Simulation summary

Formula & Space group & System & Functional & Remark & Result \\
\hline
2H-CuScO2 & P63/mmc & -2% biaxial strain in the (0001) plane & rigid-ion Morse (force field) & - & E_strained − E_unstrained 8.997 meV/atom; mean in-plane stress σ∥ (positive = tensile) -5.880 GPa \\
CdPbSSe & R3m, rhombohedral & +2% uniaxial strain along [0001], other dimensions held & GGA-PBEsol & - & E_strained − E_unstrained 2.761 meV/atom; uniaxial stress (+ tensile, − compressive) 1.821 GPa \\
AlAsGaSb & R3m, rhombohedral & +1% uniaxial strain along [0001] & PET-OMat-S (machine-learned potential) & - & E_strained − E_unstrained 0.860 meV/atom; uniaxial stress (+ tensile, − compressive) 1.007 GPa \\
HfN6Ti5 & C2/m, monoclinic & +0.8% biaxial strain in the (010) plane & GFN1-xTB (tight binding) & - & E_strained − E_unstrained 1.647 meV/atom; mean in-plane stress σ∥ (positive = tensile) 3.131 GPa \\
CuGaSb2Te5 & P3m1, trigonal & +3.6% biaxial strain in the (0001) plane, other dimensions held & PBE+D3(BJ) & doubtful & E_strained − E_unstrained 21.86 meV/atom \\
HfNbO8Ti2 & Cm, monoclinic & +0.75% biaxial strain in the (001) plane & GGA-PBE & - & E_strained − E_unstrained 1.412 meV/atom; mean in-plane stress σ∥ (positive = tensile) 2.284 GPa \\
GeSi & R3m, rhombohedral & +2.4% biaxial strain in the (0001) plane & GGA-PBEsol & - & E_strained − E_unstrained 14.04 meV/atom; mean in-plane stress σ∥ (positive = tensile) 4.214 GPa \\
PbGe5 & P21 & +1% biaxial strain in the (001) plane & SevenNet-l3i5 (machine-learned potential) & - & E_strained − E_unstrained 0.719 meV/atom; mean in-plane stress σ∥ (positive = tensile) 0.464 GPa \\
Al5GaP3Sb3 & Cm, monoclinic & +1% uniaxial strain along [010] & PET-OMat-S (machine-learned potential) & - & E_strained − E_unstrained 0.667 meV/atom; uniaxial stress (+ tensile, − compressive) 0.828 GPa \\
FeNbO6Pb2 & P4/mmm, tetragonal & +2.4% biaxial strain in the (001) plane & CHGNet 0.3.0 (machine-learned potential) & not the ground state & E_strained − E_unstrained 11.18 meV/atom; mean in-plane stress σ∥ (positive = tensile) 5.325 GPa \\
SSeZn2 & R3m, rhombohedral & +1.5% uniaxial strain along [1-100] & PET-OMAD-S+D3(BJ) (machine-learned potential) & - & E_strained − E_unstrained 1.271 meV/atom; uniaxial stress (+ tensile, − compressive) 1.331 GPa \\
S3SeW2 & P3m1, trigonal & +1% biaxial strain in the (0001) plane & PBE+D3(BJ) & - & E_strained − E_unstrained 3.129 meV/atom; mean in-plane stress σ∥ (positive = tensile) 2.736 GPa \\
rock-salt NSc & - & +2.25% shear strain between [001] and [110] & LAK & - & E_strained − E_unstrained 3.274 meV/atom; shearing stress (τ) 4.007 GPa \\
N5Nb2Ti3 & R-3m, rhombohedral & +1.6% biaxial strain in the (10-10) plane & PET-OMAD-S (machine-learned potential) & - & E_strained − E_unstrained 7.367 meV/atom; mean in-plane stress σ∥ (positive = tensile) 7.247 GPa \\
BN & - & nanosheet, -0.75% biaxial strain in its plane & LDA & - & E_strained − E_unstrained 3.607 meV/atom; average in-plane stress (tensile positive) -2.882 N/m \\
Si4Ti3W & Pmm2, orthorhombic & -4.5% uniaxial strain along [001], other dimensions held & PET-MAD-S 1.6 (machine-learned potential) & - & E_strained − E_unstrained 18.51 meV/atom; uniaxial stress (+ tensile, − compressive) -9.368 GPa \\
AgAlTa6 & Pm-3, cubic & +1.5% biaxial strain in the (001) plane, other dimensions held & PET-OMat-S (machine-learned potential) & - & E_strained − E_unstrained 10.01 meV/atom; mean in-plane stress σ∥ (positive = tensile) 5.764 GPa \\
BrClCs2 & P4/mmm, tetragonal & +3.6% biaxial strain in the (001) plane, other dimensions held & LDA & - & E_strained − E_unstrained 14.38 meV/atom; mean in-plane stress σ∥ (positive = tensile) 1.738 GPa \\
WMo3S8 & Cm & -2% uniaxial strain along [010] & GFN1-xTB (tight binding) & doubtful: it relaxed to a cell whose proportions differ from the given one's by over 8% & E_strained − E_unstrained 3.500 meV/atom; uniaxial stress (+ tensile, − compressive) -3.307 GPa \\
WMoO6 & P4mm & +2% biaxial strain in the (001) plane, other dimensions held & MACE-MPA-0 (machine-learned potential) & - & E_strained − E_unstrained 15.66 meV/atom; mean in-plane stress σ∥ (positive = tensile) 8.384 GPa \\
BaHfO6SrTi & Pmmm, orthorhombic & -1% uniaxial strain along [001] & MACE-MPA-0+D3(BJ) (machine-learned potential) & - & E_strained − E_unstrained 1.110 meV/atom; uniaxial stress (+ tensile, − compressive) -2.698 GPa \\
BiGeMg10 & C2, monoclinic & +2.4% biaxial strain in the (001) plane, other dimensions held & AM05 & doubtful & E_strained − E_unstrained 7.227 meV/atom \\
O5TiW & Pmm2, orthorhombic & +1.6% uniaxial strain along [010] & GGA-PBE & - & E_strained − E_unstrained 2.030 meV/atom; uniaxial stress (+ tensile, − compressive) 3.228 GPa \\
Au2CoNiSn4 & P2/m, monoclinic & +3% biaxial strain in the (100) plane, other dimensions held & PET-OMat-S (machine-learned potential) & - & E_strained − E_unstrained 20.53 meV/atom; mean in-plane stress σ∥ (positive = tensile) 5.062 GPa \\